{"formula": "CH3CO adsorbed on Al-terminated RuAl(100)", "xc": "rev-vdW-DF2", "nearest surface Al distance from adsorbate C [Å]": 2.07, "nearest surface Al distance from adsorbate O [Å]": 1.94, "r(C–H) within the adsorbate [Å]": 1.10, "length of the C–C bond in the adsorbed state [Å]": 1.50, "r(C–O) within the adsorbate [Å]": 1.29}
{"formula": "Mg/W co-doped tetragonal Hf0.5Zr0.5O2 (P42/nmc) with 3.12% Mg and 3.12% W on the cation sites", "case": "cell and ions relaxed to zero stress, single Hf15Zr15MgWO64 SQS cell", "xc": "LDA", "remark": "not checked against measurements; the cell is held, and may deform if free", "mean electronic dielectric constant": 5.40}
{"formula": "amorphous SiO2 with 4.1 OH per nm²", "case": "reaction [C4H9O3P]H* + Hf(MeCp)2Me(OMe) → [C4H9O3P]Hf(MeCp)2(OMe)* + CH4 (Hf(MeCp)2Me(OMe) = methoxo(methyl)bis(methylcyclopentadienyl)hafnium) at a full inhibitor layer of butylphosphonic acid (bound by BuPO3H2 + OH* → PC4H10O3* + H2O; 3.4 per nm²), less one molecule per cell,, 1.45 nm² cell, gas at 10 Pa", "xc": "transition-state theory on r2SCAN+rVV10", "remark": "not checked against measurements; from a constrained structure, not a true saddle; one patch of a glass that a learned potential made; the slab has a lower form; the true top may be higher; with estimated vibrations", "Arrhenius activation energy at 250 °C, relative to the adsorbed state [eV]": 0.58, "log10(ν / s⁻¹) of the reaction out of the adsorbed state at 250 °C": 11.2, "log10 of the forward rate constant from the adsorbed state (s⁻¹) at 250 °C": 5.6, "common logarithm of the rate coefficient for the reverse process (per second) at 250 °C": -6.6, "log10 of the fraction of impinging molecules that react at 250 °C": -6.0}
{"formula": "wurtzite AlN with Zn on 8.33% of the cation sites and Ta on 4.17% of the cation sites", "case": "stress-free, one quasi-random Al42Zn4Ta2N48 cell, lowest unconstrained path found for polarization reversal in 48 formula units", "xc": "r2SCAN+rVV10", "remark": "not checked against measurements", "barrier height for polarization switching [meV per formula unit]": 86.8}
{"formula": "CaGa2", "sg": "P6_3/mmc", "case": "cell and coordinates from the r²SCAN meta-GGA", "xc": "PBEsol", "ρλ along the a axis at constant λ [×10⁻¹⁶ Ω m²]": 46.8, "ρλ along the c axis at constant λ [×10⁻¹⁶ Ω m²]": 102, "constant-mean-free-path ρλ (harmonic mean over the three principal axes) [×10⁻¹⁶ Ω m²]": 57.1}
{"formula": "amorphous SiO2 on rutile SnO2(101)", "case": "mean line of the regular O atoms inside the amorphous SiO2 in a stack", "xc": "PBEsol ΔSCF on HSE06 geometries", "remark": "one small model of the interface; includes this model's interface dipole", "core-level O 1s binding-energy shift (relative to the mean line inside the rutile SnO2) [eV]": 1.14}
{"formula": "gaseous i-C3F7CN⁻", "case": "doublet, much stretched, anion of: heptafluoroisobutyronitrile", "xc": "ωB97X-D3(BJ)", "zero-point vibrational energy (ZPVE) [eV]": 1.219}
{"formula": "gas-phase dissociative ionization e⁻ + AlMe(hfac) → Al(hfac) + CH3⁺ + 2 e⁻", "case": "hfac: hexafluoroacetylacetonato", "xc": "PBE0-D3(BJ)//ωB97X-D3(BJ)", "remark": "not checked against measurements", "thermochemical reaction threshold ΔE(0 K) [eV]": 13.06}